DFT results

Ti2SiAs3 in P-4m2, neutral As vacancy defect (8-fold site), 48-atom host supercell by PBEsol → density of states N(E) averaged over approximately EF ± 0.4 eV 0.364 states/eV per atom
Al6N4PSb in Cm by r2SCAN+SOC → density of states N(E) averaged over approximately EF ± 0.4 eV 0.090 states/eV per atom
Sr3Cu2Sn7 in P2/m by r2SCAN+D3(BJ)-ATM+SOC → density of states N(E) averaged over approximately EF ± 0.4 eV 0.388 states/eV per atom
Sr2AgGa3 in Fmmm by PBEsol → density of states N(E) averaged over approximately EF ± 0.4 eV 0.591 states/eV per atom
Hf6PtSe2 in P31m, S dopant on a Se site, 1 in every 12 substituted by GAM → density of states N(E) averaged over approximately EF ± 0.4 eV 0.612 states/eV per atom
Ti4CrGa3 in I4/mmm by LDA → density of states N(E) averaged over approximately EF ± 0.4 eV 0.848 states/eV per atom
Ag4Au4Al in Cm by r2SCAN → density of states N(E) averaged over approximately EF ± 0.4 eV 0.276 states/eV per atom, energy relative to the composition-weighted average of Ag8Al and Au8Al in their I4/mmm forms -59.90 meV/atom
Y4Rh in I-42d, Co dopant on a Rh site, 1 in every 6 substituted by r2SCAN (remark: doubtful) → density of states N(E) averaged over approximately EF ± 0.4 eV 0.946 states/eV per atom, spin polarization P close to the Fermi level 8.09 %, total spin moment ms of the cell 5.586 μ_B, largest on-site spin moment 0.080 μ_B
IrIn5 in Pmma, neutral In vacancy defect (site 1 of 4), 24-atom host supercell by HSE06 → density of states N(E) averaged over approximately EF ± 0.4 eV 0.381 states/eV per atom
MgPtPdAu in Pmmm, neutral Au vacancy defect, 32-atom host supercell by HSE06 → density of states N(E) averaged over approximately EF ± 0.4 eV 0.364 states/eV per atom
ScAg4 in I4/m, Pb dopant on an Ag site, x_Pb = 6.25% by HSE06 → density of states N(E) averaged over approximately EF ± 0.4 eV 0.272 states/eV per atom
TiNbW2N4 in Pmm2, neutral W vacancy defect (site 1 of 2), 32-atom host supercell by r2SCAN → density of states N(E) averaged over approximately EF ± 0.4 eV 0.292 states/eV per atom